compound  functional  remark  result
HfSi2/Si(001) metal-semiconductor junction, with interfacial Cl  r²SCAN with HSE06 band edges  this method failed its lab check  n-type barrier height 0.27 eV; p-type barrier height 0.85 eV
Hf5Si3 on Si(110), with segregated Bi  r²SCAN with HSE06 band edges  this method failed its lab check  n-type barrier height 0.60 eV; p-type barrier height 0.52 eV
Rh(001) on MgO(110) (rock salt structure)  r²SCAN+rVV10 with HSE06 band edges  -  n-type barrier height 3.29 eV
W/AlGaSb2(110) metal-semiconductor junction  r²SCAN with HSE06 band edges  this method failed a lab check: a barrier's change between two contacts on one III–V crystal; this method failed a lab check: a barrier's change between two nitrides or other such compounds on Si or Ge  n-type barrier height 0.26 eV; p-type barrier height 0.59 eV
Ta(110) on MgTiO3(0001) (ilmenite structure)  r²SCAN+rVV10 with HSE06 band edges  -  n-type barrier height 0.48 eV
Ti2N/InGaP2(001) metal-semiconductor junction  r²SCAN with HSE06 band edges  this method failed its lab check  n-type barrier height 0.74 eV; p-type barrier height 0.99 eV
Pm-3m ScAl3(110) deposited on I-43d Sc4C3(110)  r²SCAN+rVV10 with HSE06 band edges  this method failed a lab check: a barrier's change between two metals on one substrate  n-type barrier height 0.91 eV; p-type barrier height 0.06 eV
WSi2/CdS(10-10) metal-semiconductor junction  r²SCAN with HSE06 band edges  this method failed a lab check: a barrier's change between two contacts on one III–V crystal; this method failed a lab check: a barrier's change between two nitrides or other such compounds on Si or Ge  n-type barrier height 0.20 eV; p-type barrier height 1.96 eV